First-principles data

Al7W8ReO32 (P1)
functional: r2SCAN+U
net magnetic moment: 0.00 μB/atom